Calculations on an O atom (bonded to 1 In, 1 Ga and 2 Zn; 2.93 Å from the defect) at interstitial H (charge +1; as a hydroxyl; nearest metals Zn at 2.4 Å, Zn at 2.5 Å, In at 2.6 Å, In at 2.8 Å and Ga at 3.3 Å) in amorphous InGaZnO$_4$ cooled from the melt at 3 K/ps with HSE06 on r2SCAN geometries (remark: such values missed their lab check; a learned potential made the glass) yield a ¹⁷O C_Q of -1.74 MHz.